## anatase TiO2 [I41/amd], N on O's site, net spin 0 μB at charge +1 and 1 μB at charge 0, in a metastable form at charge +1
hybrid DFT (HSE06) results
remark: one charge is never the lowest (negative U); a lower electronic state was found
ΔQ (+1/0): 1.75 amu^½ Å
maximum atomic displacement between charge states +1 and 0: 0.17 Å

## a-InGaZnO (In:Ga:Zn = 2:1:3), Zn atom (bonded to 4 O; 2.55 Å from the defect) at an O vacancy (charge +2; the missing O was bonded to 2 In and 2 Zn; nearest metals In at 2.4 Å, In at 2.4 Å, Zn at 2.6 Å, Zn at 3.4 Å and Zn at 3.5 Å)
DFT (r2SCAN) results
remark: such values missed their lab check; a learned potential made the glass
QCC C_Q for Zn-67: 27.1 MHz
quadrupolar asymmetry parameter η$_Q$: 0.29

## Co(iPr-amd)2 adsorbed on Co/Si-terminated CoSi(100) precovered with 3.8 I per nm², 1.56 nm² cell, iPr-amd: N,N'-diisopropylacetamidinate
rev-vdW-DF2 results
remark: this method missed its lab check on clean surfaces; the search may have missed a lower arrangement of the layer
ΔE$_{ads}$ (negative for stable adsorption): -2.04 eV

## (101)-oriented alpha-cristobalite SiO$_2$ with 4.9 Q3 Si-OH surface sites per nm², band of the O-H stretch of OH bonded to Hf and Si (one mode per cell) at the reacting site after the step O-Hf(OMe)3* + H2O → O-Hf(OH)(OMe)2* + MeOH (earlier: Hf(OMe)4 monomer binds at O-H and loses OMe as MeOH), in-plane cell area of 1.6 nm²
DFT-PBEsol results
remark: such values missed their lab check in r2SCAN+rVV10; the product may have lower forms
band position (harmonic approximation): 3534 cm^-1

## the first intermediate in the aqueous cleavage of the Si-Si bond of SiF3-SiH2PH2 (a cluster model of phosphorus-doped silicon) by OH⁻, 3 further explicit waters, etchant at 1 mol/L, associative path; at this point: adduct
ωB97M-V/SMD//B3LYP-D4 results
WBI of the Si–Si bond to the leaving group: 0.86
q$_{IAO}$(central Si): 1.66 e
q$_{IAO}$(leaving Si): 0.25 e
Si–O Wiberg index for the newly created bond: 0.74

## underdense amorphous InGaZnO$_4$ of density 5.53 g/cm³, In atom (with a share of the trapped electrons; neighbours O at 2.17, 2.22 and 2.22 Å; nearest metal Zn at 3.07 Å; 1.48 Å from the defect) at an O vacancy with one H 2.6 Å away (charge -1; as H on metal; the missing O was bonded to 2 In and 1 Zn; the metals nearest to the vacant site are In at 1.5 Å, In at 1.9 Å, Zn at 3.3 Å, Zn at 3.4 Å and Zn at 3.5 Å)
DFT (r2SCAN) results
remark: not checked against measurements; a learned potential made the glass; the structure isn't a minimum in HSE06; metals trap two of the electrons, and in HSE06 such forms are almost never as stable as charge +1; without the cell's charged background, about 0.2 eV higher per unit of positive charge; with the core hole its sign may differ
In 1s BE shift (initial state only) vs. mean In BE of the defect-free film: 0.61 eV
initial-state ΔBE(In 1s) vs. the same atom without the defect: 0.75 eV

## Ge(100)(2×1) with two Br atoms per dimer (one on each Ge), etch step (*Ge)GeBr3 → *GeBr + GeBr2(g) (GeBr2 leaving; once the site has reacted with 2 Br2), simulation cell of 1.28 nm²
rev-vdW-DF2//r2SCAN+rVV10 results
remark: r2SCAN+rVV10 missed its lab check on barriers; a state is metallic, and so sensitive to the k-mesh; includes the strain of a crowded layer; may include the relief of strain in an etched pit; other bonds change too; the group first parts from its back bond; the path was followed in a higher electronic state
activation barrier in the backward direction from an intermediate: 1.10 eV

## complex of Te_S and an adjacent in-plane V_S in a free-standing 2H-phase MoS$_2$ monolayer
rev-vdW-DF2 results
remark: not checked against measurements
pairing energy (> 0 is attractive) for neutral pair from neutral constituents: 0.04 eV